{"compound": "a-InGaZnO4 (cooling rate 270 K/ps)", "system": "O atom (neighbours Ga at 1.85 Å (which has 4 O), Ga at 1.96 Å (4 O), Zn at 2.00 Å (4 O); 2.29 Å from the defect) at an O vacancy (charge +2; the missing O was bonded to 1 In, 1 Ga and 1 Zn; nearest metals In at 1.9 Å, Zn at 2.0 Å, Ga at 2.5 Å, Ga at 3.1 Å and Ga at 3.3 Å)", "method": "LAK with a full core hole on r2SCAN geometries", "remark": "such values missed their lab check; a learned potential made the glass", "O K-edge XANES onset shift (same atom, with defect minus without) [eV]": 0.02, "shift of the intensity-weighted mean energy of the O K-edge absorption vs. the same atom with the defect absent [eV]": -0.08}